DFT results

Formula; Space group; System; Method; Remark; Result; lab value
Cu₂ScYO₄; P3̄m1; sulfur-on-oxygen substitution (site 2 of 2), substitution level 1/16; DFT (PBEsol); -; "calculated widest gap near the Fermi level 2.228 eV; calculated gap between filled and empty levels 2.228 eV"; -
NaLa2FeO6; R-3; neutral H interstitial, 30-atom cell; hybrid DFT (HSE06); doubtful; calculated widest gap near the Fermi level 1.125 eV; -
CoRuZrSc; F4̄3m; -; DFT (PBEsol); -; formation energy -0.5 eV/atom; -
OsGa2; Fddd; (001) surface, 10.9 Å film; DFT (r2SCAN); -; work function 4.6 eV; -
InRhLa; P6̄2m; (101̄0) face, slab thickness = 19.6 Å; r²SCAN+D3(BJ); -; surface energy 1.3 J/m2; -
Ru₂TiSi; -; thin (110)-oriented layer, roughly 15 angstroms thick; hybrid DFT (HSE06); -; density of states within about 0.2 eV of the Fermi level 0.197 states/eV per atom; -
PdPtRuTa; Pmmm; neutral oxygen in an interstitial position, simulation box of 32 atoms; DFT (r2SCAN); -; density of states within about 0.4 eV of the Fermi level 0.575 states/eV per atom; -
SnPb₄Se₅; C2/m; (100) face, slab thickness = 12.4 Å; HSE12; -; ionization potential 4.9 eV; -
Ca2Zn4Ga3Si; P-4m2; -; DFT (r2SCAN); -; density of states within about 0.4 eV of the Fermi level 0.286 states/eV per atom; -
Hf₄N₅; I4/m; carbon-on-nitrogen substitution (4-fold site), substitution level 1/20; vdW-DF; -; density of states within about 0.4 eV of the Fermi level 0.175 states/eV per atom; -
Ga₃La; C2/m; (001) face, slab thickness = 13.9 Å; DFT-LDA; doubtful: it includes the strain energy of another functional's geometry; surface energy 1.2 J/m2; -
Sc₆GeSe₂S₃; C2/m; lutetium-on-scandium substitution (site 2 of 2), substitution level 1/18; DFT (PBEsol); -; density of states within about 0.4 eV of the Fermi level 0.436 states/eV per atom; -
IrBa₂O₄; I4/mmm; carbon-on-oxygen substitution (next to 1 Ir), substitution level 1/20; GAM; doubtful: it includes the strain energy of another functional's geometry; substitution energy 5.2 eV; -
NbTi₃S₈; P3̄m1; -; HSE06+D3(BJ); -; calculated band gap 0.0 eV; -
ZrHf₂Co₆Si₆; C2/m; neutral cobalt antisite on the silicon site (site 1 of 3), simulation box of 30 atoms; SG4; -; density of states within about 0.4 eV of the Fermi level 0.618 states/eV per atom; -
CuCo; R3̄m; (112̄0) face, slab thickness = 6.2 Å; r²SCAN+rVV10; -; magnetic moment 0.9 μB/atom; -
Bi₂Ag₃Rb₂Cs; R3̄m; platinum-on-silver substitution, substitution level 1/12; hybrid DFT (HSE06); -; substitution energy 0.6 eV; -
MgCaB₈; Pmn2₁; -; SCAN; doubtful: it includes the strain energy of another functional's geometry; formation energy -0.2 eV/atom; -
CdS; P4₂/mnm; (101) face, slab thickness = 10.7 Å; hybrid DFT (HSE06); -; calculated band gap 2.6 eV; bulk CdS (phase not stated): band gap = 2.4 eV (direct, bulk)
LaAs5; P21/m; P substituting for As (5-fold site), 1 in 30; hybrid DFT (HSE06); doubtful: it includes the strain energy of another functional's geometry; substitution energy 0.1 eV; -
TaZr₂Ge₂; P4/mbm; (100) face, slab thickness = 10.4 Å; DFT (PBEsol); -; density of states within about 0.2 eV of the Fermi level 0.838 states/eV per atom; -
Rb2VF2Cl4; C2/m; (110) surface, 16.8 Å film; HSEsol; -; largest spin moment on one atom 0.810 μB; -
InAlS3; Cmc21; sheet, 3 layers; TM; -; ionization potential 6.9 eV; -
Y3CuAl3; P-1; neutral Cu vacancy, 28-atom cell; DFT-LDA; -; density of states within about 0.4 eV of the Fermi level 0.928 states/eV per atom; -